Simulation summary

Calculations on AcSr2NaSe4 [No. 10] with MS-B86bl yield a calculated band gap of 2.05 eV.